DFT results

DFT-PBEsol gives Bi2RbCsO5 [P1] (remark: doubtful) a hole conductivity effective mass (directional harmonic mean) of 1.333 m_0.
hybrid DFT (HSE06) predicts that MgSrO4 [C2/m] (at 12 GPa) (remark: doubtful) has a hole conductivity effective mass (directional harmonic mean) of 1.302 m_0.
DFT-PBEsol predicts that Al5GaP4As2 [Cm] has a hole conductivity effective mass (directional harmonic mean) of 0.345 m_0.
DFT (LDA) gives Cd4BeTe5 [I-4] a hole conductivity effective mass (directional harmonic mean) of 0.182 m_0.
OFR2 gives KCsH2Cl4 [I422] a hole conductivity effective mass (directional harmonic mean) of 1.344 m_0.
DFT (r2SCAN) gives PtNa2S2 [Immm] (uniaxial [010] strain of +0.8%) a hole conductivity effective mass (directional harmonic mean) of 1.141 m_0, a strain energy of 0.268 meV per atom and a longitudinal stress in uniaxial tension (+) or compression (−) of 0.625 GPa.
EV93 predicts that C18H16Cl2N4Pd [P-1] (at 1.5 GPa) (remark: doubtful) has a hole conductivity effective mass (directional harmonic mean) of 7.067 m_0.
DFT-PBEsol gives TiO2 [Ama2] (in the GeO2 lattice) a hole conductivity effective mass (directional harmonic mean) of 2.445 m_0 and a median optical excitation energy of 6.710 eV. Experiment gives unstrained TiO2 (anatase, I41/amd) a hole mass of 0.8 m_e (298 K).
DFT (r2SCAN) gives AgSrTeCl [P4/nmm] a hole conductivity effective mass (directional harmonic mean) of 0.568 m_0.
DFT-PBEsol predicts that ZnNiY2O6 [R-3] (remark: doubtful) has a hole conductivity effective mass (directional harmonic mean) of 2.667 m_0.
DFT (r2SCAN) gives β-tridymite SiO2 [P6_3/mmc] (remark: doubtful) a hole conductivity effective mass (directional harmonic mean) of 1.471 m_0.
PBEsol+D3(BJ) gives C4H8N2O2Se [P-1] ((010) in-plane biaxial strain of +1%) a hole conductivity effective mass (directional harmonic mean) of 4.499 m_0.
mBJ gives ZnO [P3m1] a hole conductivity effective mass (directional harmonic mean) of 1.050 m_0 and a median optical excitation energy of 11.23 eV. As measured, ZnO (P63mc) has a hole mass of 0.59 m_e (overall value).
hybrid DFT (HSE06) gives CaRbH3 [Pm-3m] (biaxially strained by +2.4% in the (001) plane, cell otherwise fixed) (remark: doubtful) a hole conductivity effective mass (directional harmonic mean) of 4.266 m_0.
hybrid DFT (HSE06) predicts that LiCsTeBr4Cl2 [C2] (under 2 GPa pressure) (remark: doubtful: two programs disagree under PBEsol) has a hole conductivity effective mass (directional harmonic mean) of 3.182 m_0.
r2SCAN+D3(BJ) gives C16H12O2S9 [P-1] a hole conductivity effective mass (directional harmonic mean) of 3.693 m_0.
DFT-PBEsol gives MgSb2O6 [C2/m] (remark: doubtful) a hole conductivity effective mass (directional harmonic mean) of 3.705 m_0.
DFT-PBEsol gives RbIBr2 [R-3m] (uniaxial [0001] strain of +2.4%) a hole conductivity effective mass (directional harmonic mean) of 1.939 m_0, a strain energy of 0.768 meV per atom and a longitudinal stress in uniaxial tension (+) or compression (−) of 0.196 GPa.
DFT-PBEsol predicts that Al5GaN5As [P1] has a hole conductivity effective mass (directional harmonic mean) of 0.726 m_0, a GH of 89.10 GPa, a Young's modulus (Voigt–Reuss–Hill average) of 225.5 GPa, a νH of 0.266 and an estimated Vickers hardness (empirical correlation) of 13.45 GPa.
DFT (LDA) gives LiAgIn2Se4 [I-4] (+2% biaxial strain in the (100) plane) a hole conductivity effective mass (directional harmonic mean) of 0.248 m_0.
DFT (r2SCAN) predicts that RbSO4F [P-1] (remark: doubtful) has a hole conductivity effective mass (directional harmonic mean) of 7.130 m_0.
DFT-PBEsol predicts that AuNa4H3 [Fmmm] has a hole conductivity effective mass (directional harmonic mean) of 0.585 m_0.
vdW-DF2 predicts that TiCaSiGeO7 [P1] has a hole conductivity effective mass (directional harmonic mean) of 2.519 m_0.
optB88-vdW gives Mg2Ba2AsSbF2 [P4mm] (remark: doubtful) a hole conductivity effective mass (directional harmonic mean) of 0.483 m_0.
SCAN gives Bi2MgK2Rb2 [R-3m] a hole conductivity effective mass (directional harmonic mean) of 1.349 m_0.
DFT-PBEsol predicts that Al3Ga2AsSb4 [Cm] has a hole conductivity effective mass (directional harmonic mean) of 0.108 m_0.
revTPSS gives KAlSe2 [I4/mcm] (+1.2% biaxial strain in the (001) plane) (remark: doubtful) a hole conductivity effective mass (directional harmonic mean) of 0.816 m_0.
r2SCAN+D3(BJ) predicts that WSSe [P-6m2] (biaxially strained by +1% in the (0001) plane, cell otherwise fixed) has a hole conductivity effective mass (directional harmonic mean) of 0.683 m_0, a strain energy of 3.177 meV per atom and a mean in-plane stress σ∥ (positive = tensile) of 2.700 GPa.
DFT (LDA) gives Ga3Sc2YN6 [Cm] a hole conductivity effective mass (directional harmonic mean) of 0.682 m_0.
vdW-DF-cx predicts that Sr2MgH6 [P-3m1] (+2% uniaxial strain along [11-20]) (remark: doubtful) has a hole conductivity effective mass (directional harmonic mean) of 0.499 m_0.
r2SCAN+D3(BJ) gives YHI2 [P6_3/mmc] a hole conductivity effective mass (directional harmonic mean) of 1.339 m_0.
rVV10 gives C4H6 [C2/m] (biaxially strained by -2.25% in the (001) plane, cell otherwise fixed) a hole conductivity effective mass (directional harmonic mean) of 1.180 m_0, a strain energy of 0.942 meV per atom and a mean in-plane stress σ∥ (positive = tensile) of -0.824 GPa.